DFT results

Ti<sub>2</sub>MoNbO<sub>8</sub> (space group C222, orthorhombic), -4.5% biaxial strain in the (001) plane, other dimensions held / DFT (r2SCAN) / magnetic moment 0.2 μ_B/atom
Al<sub>3</sub>Pd<sub>2</sub>Sc (space group P6/mmm, hexagonal) / PET-OMat-S (machine-learned potential) / volume 17 Å³/atom
Ti2CoCu (space group P4/mmm) / MACE-MPA-0 (machine-learned potential) / c<sub>44</sub> 29.25 GPa / ν<sub>VRH</sub> 0.424 / polycrystalline longitudinal elastic wave velocity v<sub>l</sub> 4.956 km/s / transverse wave speed c<sub>T</sub> in a polycrystalline solid 1.796 km/s / Debye characteristic temperature from elastic data 252.8 K
Bi<sub>6</sub>RuO<sub>12</sub> (space group R-3, rhombohedral) / DFT (PBEsol) / magnetic moment 0.1 μ_B/atom
PtSbS (space group P2<sub>1</sub>3, cubic), at 6 GPa / LAK (remark: doubtful) / refractive index at 589 nm 2.938 / k at 589 nm 1.394 / refractive index at 193 nm 2.058
C<sub>2</sub>H<sub>6</sub>Cl<sub>5</sub>SeTa (space group Cmc2<sub>1</sub>, orthorhombic) / r²SCAN+D3(BJ) / hole effective mass m<sub>h</sub>* harmonically averaged over directions 4.212 m_e
TaNbCo3Al3 (space group P4mm) / hybrid DFT (HSE06) / D(E) averaged from about 0.2 eV below to about 0.2 eV above E<sub>F</sub> 0.410 states/eV per atom
SiH<sub>8</sub> (space group I-4m2, tetragonal), at 0.5 GPa / HSE06+D3 (remark: without LO-TO splitting) / top zone-centre optical mode 4339 cm⁻¹
In<sub>4</sub>AuCuSr<sub>2</sub> (space group Amm2, orthorhombic) / MACE-MPA-0 (machine-learned potential) / lowest Γ-point phonon frequency excluding acoustic modes (imaginary reported as negative) 51.56 cm⁻¹
PbS (space group Amm2) / hybrid DFT (HSE06) (remark: doubtful: two programs disagree under PBEsol) / unit-cell parameter b 11.02 angstrom
Sn<sub>2</sub>Mn<sub>2</sub>Sm (space group I4/mmm, tetragonal) / DFT (PBEsol) (remark: not the ground state) / D(E) averaged from about 0.2 eV below to about 0.2 eV above E<sub>F</sub> 2.931 states/eV per atom / spin polarization P close to the Fermi level 60.10 % / largest on-site spin moment 5.610 μB
C<sub>2</sub>H<sub>12</sub>F<sub>6</sub>N<sub>6</sub>Ti (space group C2/m, monoclinic), +1.2% biaxial strain in the (001) plane / G0W0+BSE / index of refraction n at a wavelength of 589 nm accounting for electron-hole attraction 1.474
PtRh<sub>6</sub>Mg (space group C2/m, monoclinic), at 7.5 GPa / DFT (PBEsol) / volume 14 Å³/atom
ordered Sn<sub>0.5</sub>Ge<sub>0.5</sub>S<sub>0.25</sub>Se<sub>0.75</sub> (space group Cmmm, orthorhombic) / DFT (r2SCAN) / unit-cell parameter a 8.157 angstrom / unit-cell parameter b 11.61 angstrom / c-axis length 4.077 angstrom / density ρ 5.608 g/cm^3 / mean nearest-neighbour distance 2.864 angstrom
In<sub>3</sub>Ga<sub>5</sub>N<sub>7</sub>As (space group P3m1, trigonal) / HSE12s / computed bandgap energy 0.0 eV
VTlF<sub>8</sub> (space group Amm2, orthorhombic) / WC (remark: doubtful) / hole effective mass m<sub>h</sub>* harmonically averaged over directions 1.748 m_e